Calculated properties

compound & space group & system & theory & remark & log10 of the bromine solubility (atoms per host atom) at 100 °C & log10 of the bromine solubility (atoms per host atom) at 400 °C & log10 of the bromine solubility (atoms per host atom) at 800 °C \\
\hline
Mo & Im-3m, No. 229 & Br interstitial (Br$_{i}$), 1 bar Br$_2$ atmosphere, in the absence of compound formation & PBEsol on rescaled r2SCAN geometries & not checked against measurements; the small cell strains the interstitial, raising its energy & -113.1 & -64.5 & -41.9 \\